DFT results

Crystal & Symmetry & Case & Method & Remark & Result \\
\hline
TaTiC2 & P4/mmm & (110) surface, 6.6 Å film & DFT-PBE & doubtful: it includes the strain energy of another functional's geometry & γ$_{surf}$ 1.47 J/m² \\
Ta$_{5}$NbN$_{6}$ & Pm & neutral Nb antisite on the Ta site (site 3 of 5), 24-atom supercell & DFT-PBEsol & doubtful & mean density of states in a window of roughly ±0.4 eV centred on E$_{F}$ 0.117 states/eV per atom \\
FeCo$_{5}$ & P2/m & (001)-oriented surface, film thickness 18.1 Å & PET-OMat-S (machine-learned potential) & - & γ$_{surf}$ 2.10 J/m² \\
CsSc$_{3}$Au$_{2}$Te$_{6}$ & C2/m & - & DFT (LDA) & without LO-TO splitting & highest phonon wavenumber at q = 0 (without LO–TO splitting) 245 cm⁻¹ \\
CrFeO$_{3}$ & R32 & Cr-site Mn, 1 out of 8 & DFT-PBEsol & - & ΔE$_{sub}$ 0.66 eV \\
CaCd$_{2}$C$_{3}$N$_{6}$ & C2/m & - & PBE0@PBE & - & theoretical E$_{gap}$ 4.59 eV \\
Sc3C2F & P-3m1 & (11-20) surface, 5.0 Å film & vdW-DF2 & doubtful: it includes the strain energy of another functional's geometry & γ$_{surf}$ 2.22 J/m² \\
InBiSb6Te12 & Pm & - & PET-OMat-S+D3(BJ) (machine-learned potential) & - & B$_{0}$ 32 GPa \\